Within r2SCAN, Bi14Mo5O36 in #5 is found to have a magnetic moment per atom of 0.00 Bohr magnetons per atom.
Within the study of doping limits (r²SCAN+rVV10, against HSE06's band edges), Cu2HgSiTe3S in #8 is found to have an n-type doping limit below the CBM of 0.37 eV and a p-type Fermi-level pinning energy above the valence-band maximum of -0.24 eV.
Within PBEsol, Ti4AlGe7 in #119 is found to have a B0 of 122 GPa.
Within r2SCAN, Zr6C3O2 in #12 is found to have a B0 of 192 GPa.
Within r2SCAN, V8GaC4 in #12 is found to have a magnetic moment per atom of 0.00 Bohr magnetons per atom.
Within r²SCAN+rVV10, Sr3RhZn3 in #12 is found to have an atomic volume of 26.6 Å³ per atom.
Within HSE06 with spin-orbit coupling where it matters, at 300 K, Cu4CdZnSi2S8 in P-42m is found to have a HSE06 density-of-states hole mass mdh of 1.40 m0.
Within the study of a defect (r²SCAN, along one configuration coordinate), Co substituting for B (Co_B) in MgB9N in #166 is found to have a full width at half height of the defect luminescence band at 300 K of 0.40 eV and a defect Huang-Rhys factor S of 5.4.
Within r2SCAN, NiAs-type vanadium phosphide in #194 (non-spin-polarized) is found to have a B0 of 177 GPa.
Within r²SCAN+rVV10, the (01-11) surface of SrAlSiH in P3m1 (remark: may be polar) is found to have a γ_surf of 1.07 J/m².
A neutral Se vacancy (V_Se) in ZnInAsSe in #160 was studied in r²SCAN+rVV10, where its vacancy-induced change in total magnetic moment equals 0.00 μB.
the (10-14) HfTaC2 surface in #166 was studied in RPBE, where its ΔE_ads(CO) at the RPBE level equals -0.538 eV.